Computed values

Compound	Space group	System	Method	Remark	Intrinsic resistivity at 300 K [μΩ·cm]	experiment
AuCu3-type Pd₃Y	-	-	r2SCAN	-	7	-
TiCu2Al3	P4/mmm	-	PBEsol	-	20	-
HfZrNi4Al2	P-6m2	-	PBEsol	-	21	-
Al₆NbZr	C2/m, monoclinic	-	PBEsol	-	19	-
AlZnAuSc	F4̄3m, cubic	-	r2SCAN	doubtful: two programs disagree under PBEsol	25	-
La₄GeP	P4/mmm, tetragonal	-	r2SCAN	-	33	-
RhIrRuW	Pmmm, orthorhombic	-	PBEsol	-	10	-
TaNi2P2	P-3m1	-	r2SCAN	-	23	-
Ti₃O	Cmmm, orthorhombic	-	r2SCAN	-	24	-
Ir₂WTiY	I4̄m2, tetragonal	-	r2SCAN	-	26	-
TaV2W2Mo	Amm2	-	r2SCAN	-	10	-
Ta₃VCN₃	P3m1, trigonal	-	r2SCAN	-	33	-
CaF2-type NiSi₂	-	+2.4% equibiaxial strain in (111)	r2SCAN	-	12	unstrained NiSi2 (Fm-3m): resistivity 50 μΩ cm (approximate value, silicide formed at 750 C)
NiMoTi₂	Fm3̄m, cubic	-	r2SCAN	-	12	-
Pd₂PtTi	P4/mmm, tetragonal	lattice fixed to that of HfPtPd₂	r2SCAN	-	17	-
NiTiP	P6₃/mmc, hexagonal	-	r2SCAN	-	60	-
Zn₂CuLa	R3m, rhombohedral	lattice fixed to that of LaPtZn₂	PBEsol	-	53	-
CuSr₂Ba	P4mm, tetragonal	-	PBEsol	-	47	-
ScLaSbTe	R3m, rhombohedral	-	PBEsol	-	22	-
body-centered cubic K	-	+2% equibiaxial strain in (001)	r2SCAN	-	4	unstrained K (Im-3m): resistivity 6.3 μΩ cm (273 K)
ReV₂	P3̄m1, trigonal	-	PBEsol	-	6	-
Al2RuCu	Fm-3m	on the lattice of Ti2RuCu	PBEsol	-	14	-
TaIr3Al2	P4/mmm	-	PBEsol	-	6	-
MoNb₂	I4/mmm, tetragonal	-	PBEsol	-	8	-
GaInPdBa	R3m, rhombohedral	-	PBEsol	-	58	-
CuRu₅MoW	Amm2, orthorhombic	-	r2SCAN	-	30	-
Hf2Sn	I4/mmm	-	r2SCAN	-	37	-
ordered Ti₂Si₀.₅Sn₀.₅	C2/m, monoclinic	lattice fixed to that of Ti₄AlSn	PBEsol	-	51	-
AlAuCaSr	Amm2, orthorhombic	-	r2SCAN	-	34	-
Ir₄YSc	F4̄3m, cubic	-	PBEsol	-	84	-
GaZn₂AgSr	Imm2, orthorhombic	lattice fixed to that of SrMgZn₂Ga	r2SCAN	-	26	-
Al₇AgLa₂	P4̄m2, tetragonal	-	PBEsol	-	42	-